{"compound": "VCuCs2O5", "space_group": "P21/m, No. 11", "method": "r2SCANh", "theoretical Eg^dir [eV]": 1.64, "theoretical Eg^SOC [eV]": 1.62, "crystal density [g/cm3]": 4.22, "decomposition energy ΔEd (compound minus competing phases) [meV atom⁻¹]": 74}
{"compound": "Pt2LaB2C", "space_group": "I4/mmm, No. 139", "method": "r2SCAN", "net magnetic moment μ [Bohr magnetons per atom]": 0.00}